{"compound": "(131) TiMnB3 surface", "space_group": "Cmcm, no. 63", "method": "PET-MAD, on structures that it relaxed and DFT didn't", "remark": "on (131), O next to Ti, H to B and Ti", "MLIP activation barrier E_a for dissociation of adsorbed H2O at MLIP-optimized geometries [eV]": 0.51, "transition-state energy for H2O dissociation (MLIP energies and geometries) [eV]": -0.562}
{"compound": "Er2MgCu2", "space_group": "P4/mbm", "system": "(201) surface", "method": "PET-MAD, on structures that it relaxed and DFT didn't", "remark": "on (201), O next to Er, H to Cu and Er", "MLIP activation barrier E_a for dissociation of adsorbed H2O at MLIP-optimized geometries [eV]": 0.20, "transition-state energy for H2O dissociation (MLIP energies and geometries) [eV]": -0.71}
{"compound": "(01-15) Fe2Co2Al surface", "space_group": "R-3m, no. 166", "method": "PET-MAD, on structures that it relaxed and DFT didn't", "remark": "on (01−15), next to Fe", "MLIP activation barrier E_a for dissociation of adsorbed H2O at MLIP-optimized geometries [eV]": 0.42, "transition-state energy for H2O dissociation (MLIP energies and geometries) [eV]": -0.27}
{"compound": "Zr6C5O", "space_group": "C2/m", "system": "(131) surface", "method": "PET-MAD, on structures that it relaxed and DFT didn't", "remark": "on (131), O next to Zr, H to C and Zr", "MLIP activation barrier E_a for dissociation of adsorbed H2O at MLIP-optimized geometries [eV]": 0.21, "transition-state energy for H2O dissociation (MLIP energies and geometries) [eV]": -0.60}
{"compound": "(100) RuNbO4 surface", "space_group": "I41md, no. 109", "method": "PET-MAD, on structures that it relaxed and DFT didn't", "remark": "on (100), O next to Ru, H to O", "MLIP activation barrier E_a for dissociation of adsorbed H2O at MLIP-optimized geometries [eV]": 1.08, "transition-state energy for H2O dissociation (MLIP energies and geometries) [eV]": -0.31, "co-adsorption energy of neighbouring H2O fragments from a machine-learning interatomic potential at its own optimised geometries [eV]": -0.61}
{"compound": "ScFe2SiC", "space_group": "Cmcm", "system": "(102) surface", "method": "PET-MAD, on structures that it relaxed and DFT didn't", "remark": "on (102), O next to Sc, H to Fe and Sc", "MLIP activation barrier E_a for dissociation of adsorbed H2O at MLIP-optimized geometries [eV]": 0.73, "transition-state energy for H2O dissociation (MLIP energies and geometries) [eV]": -0.17}
{"compound": "cubic perovskite BaNbO3", "space_group": "Pm-3m", "system": "(100) surface", "method": "PET-MAD, on structures that it relaxed and DFT didn't", "remark": "on the BaO side of (100), O next to Ba, H to Ba and O", "MLIP activation barrier E_a for dissociation of adsorbed H2O at MLIP-optimized geometries [eV]": 0.00, "transition-state energy for H2O dissociation (MLIP energies and geometries) [eV]": -1.09}
{"compound": "Ca2Pd2Ag", "space_group": "Immm", "system": "(001) surface", "method": "PET-MAD, on structures that it relaxed and DFT didn't", "remark": "on (001), nearest to Ca and Pd", "MLIP activation barrier E_a for dissociation of adsorbed H2O at MLIP-optimized geometries [eV]": 0.24, "transition-state energy for H2O dissociation (MLIP energies and geometries) [eV]": -0.67, "co-adsorption energy of neighbouring H2O fragments from a machine-learning interatomic potential at its own optimised geometries [eV]": -2.28}
{"compound": "WMoSi4", "space_group": "P4/mmm", "system": "(110) surface", "method": "PET-MAD, on structures that it relaxed and DFT didn't", "remark": "on (110), O next to W, H to Si and W", "MLIP activation barrier E_a for dissociation of adsorbed H2O at MLIP-optimized geometries [eV]": 0.97, "transition-state energy for H2O dissociation (MLIP energies and geometries) [eV]": -0.06, "co-adsorption energy of neighbouring H2O fragments from a machine-learning interatomic potential at its own optimised geometries [eV]": -0.64}
{"compound": "(01-12) CaHgO2 surface", "space_group": "R-3m, no. 166", "method": "PET-MAD, on structures that it relaxed and DFT didn't", "remark": "on (01−12), O next to Ca, H to O", "MLIP activation barrier E_a for dissociation of adsorbed H2O at MLIP-optimized geometries [eV]": 0.63, "transition-state energy for H2O dissociation (MLIP energies and geometries) [eV]": -0.08, "co-adsorption energy of neighbouring H2O fragments from a machine-learning interatomic potential at its own optimised geometries [eV]": -0.44}
{"compound": "(0001) Nb2Cr2C3 surface", "space_group": "R-3m, no. 166", "method": "PET-MAD, on structures that it relaxed and DFT didn't", "remark": "on (0001), next to Cr", "MLIP activation barrier E_a for dissociation of adsorbed H2O at MLIP-optimized geometries [eV]": 0.51, "transition-state energy for H2O dissociation (MLIP energies and geometries) [eV]": -0.19, "co-adsorption energy of neighbouring H2O fragments from a machine-learning interatomic potential at its own optimised geometries [eV]": -2.17}